First-principles data

1. Nb2WMo3 (Cmm2), (010) surface, 6.8 Å film: DFT-PBE calculated band gap 0.00 eV
2. Sn$_{2}$MgBr$_{6}$ (P$\bar{3}$1m): vdW-DF-C09 calculated band gap 1.61 eV
3. Pb2ZrTiO6 (P4mm): HSEsol calculated band gap 3.67 eV
4. Al$_{2}$NP(11$\bar{2}$0) surface (P3m1), t$_{film}$ = 8.6 Å: DFT-HSE06 calculated band gap 1.98 eV